Simulation summary

| formula | space group | system | theory | remark | direction-averaged hole mass mh (harmonic mean) [m_0] |
|---|---|---|---|---|---|
| In2GaAlO6 | R3 | - | LDA | - | 1.688 |
| Pb₂AlNbO₆ | P4/mmm | - | PBE | - | 0.482 |
| B₁₂PbSn | P4/mmm | pressure: 12 GPa | LDA | doubtful | 0.383 |
| SnSi3O8 | C2 | - | PBEsol | doubtful | 3.944 |